DFT results

Compound; System; Method; Remark; Result
Bi/Sc co-doped BaTiO3 perovskite (1 Bi replacing Ba and 1 Sc replacing Ti per 8 f.u.); single stress-free SQS cell, R3m; r2SCAN+rVV10; not checked against measurements; "average length of the bonds to barium 2.841 Å; shortest bond distance involving barium 2.729 Å; effective coordination number of Ba 11.7; largest barium shift from the ideal position 0.17 Å; average length of the bonds to bismuth 2.324 Å; shortest bond distance involving bismuth 2.248 Å"
rs-SrO (16-f.u. supercell, 4 Sr replaced with Ba); one quasirandom arrangement, vanishing stress tensor, sp. gr. P1; r2SCAN+rVV10; not checked against measurements; "average length of the bonds to barium 2.686 Å; shortest bond distance involving barium 2.613 Å; effective coordination number of Ba 6; largest barium shift from the ideal position 0.03 Å; average length of the bonds to strontium 2.596 Å; shortest bond distance involving strontium 2.527 Å"
Ba/Hf co-doped CaTiO3 perovskite (2 Ba replacing Ca and 2 Hf replacing Ti per 8 f.u.); one SQS, stress-free, space group Cc; r2SCAN+rVV10; not checked against measurements; "average length of the bonds to barium 2.788 Å; shortest bond distance involving barium 2.573 Å; effective coordination number of Ba 10.5; largest barium shift from the ideal position 0.08 Å; average length of the bonds to calcium 2.493 Å; shortest bond distance involving calcium 2.315 Å"